DFT results

Within HSE06 + one-dimensional multiphonon theory, Ga on Al's site next to interstitial H in alpha-Al2O3 (R-3c) (net spin 0 μB at charge +1 and 1 μB at charge 0, in a metastable form at charge +1) (remark: one charge is never the lowest (negative U); the carrier changes its orbital on the way; one vibration describes it poorly; from an extrapolated curve; other routes probably dominate; such values missed their lab check badly, and real capture can be far faster) is found to have a direct non-radiative multiphonon capture cross-section for electrons at 300 K, defect initially in charge state +1 of 4.8e-19 cm², a direct non-radiative multiphonon capture cross-section for electrons at 150 K, defect initially in charge state +1 of 8.3e-19 cm², a direct non-radiative multiphonon capture cross-section for electrons at 450 K, defect initially in charge state +1 of 6.3e-19 cm², an electron capture coefficient Cn at 300 K by direct multiphonon capture, initial charge state +1 of 9.1e-12 cm³/s and an activation energy of the electron capture cross-section near 300 K, charge state +1 of 0.00 eV. The (v_C + B_C) complex in 4H-silicon carbide (P63mc, hexagonal) (C_k–C_k site pair, M(q = +1) = 0 μ_B, M(q = 0) = 1 μ_B) was studied in r2SCAN + one-dimensional multiphonon theory with HSE06 coupling (remark: such values missed their lab check badly, and real capture can be far faster), where its direct non-radiative multiphonon capture cross-section for holes at 300 K, defect initially in charge state 0 equals 2.1e-18 cm².